Simulation summary

1. Y₂AgCd (space group P4/mmm), biaxially strained by +3.6% in the (001) plane: mBEEF (remark: doubtful) energy relative to the unstrained cell 20.75 meV/atom
2. β-MoSi2 (space group P6222), +1.6% biaxial strain in the (10-10) plane, other dimensions held: PET-OMat-S+D3(BJ) (machine-learned potential) energy relative to the unstrained cell 11.18 meV/atom, mean in-plane stress, positive in tension 8.130 GPa
3. Cd₂OTe (space group I-42d), biaxially strained by -1.5% in the (100) plane: PET-OMAD-S (machine-learned potential) energy relative to the unstrained cell 1.427 meV/atom, mean in-plane stress, positive in tension -0.588 GPa
4. Ta₃Pb (space group I-42m), biaxially strained by -4.5% in the (110) plane: SevenNet-l3i5 (machine-learned potential) energy relative to the unstrained cell 20.77 meV/atom, mean in-plane stress, positive in tension -4.558 GPa
5. SnGeCSi₅ (space group P222), +1.5% uniaxial strain parallel to [001]: PET-MAD-S 1.6 (machine-learned potential) energy relative to the unstrained cell 1.263 meV/atom, uniaxial stress, positive in tension 1.488 GPa
6. TiPt₂Al₅ (space group I4/mmm), +2.4% uniaxial strain parallel to [100]: PET-OMAD-S (machine-learned potential) energy relative to the unstrained cell 3.686 meV/atom, uniaxial stress, positive in tension 3.368 GPa
7. K2AuCuSe2 (space group C2/m), +1.5% biaxial strain in the (010) plane: r2SCAN meta-GGA energy relative to the unstrained cell 2.269 meV/atom, mean in-plane stress, positive in tension 0.826 GPa
8. FeNi5 (space group Pmmm), +2.25% shear strain between [001] and [010]: MACE-MPA-0 (machine-learned potential) energy relative to the unstrained cell 2.347 meV/atom, shear stress 3.015 GPa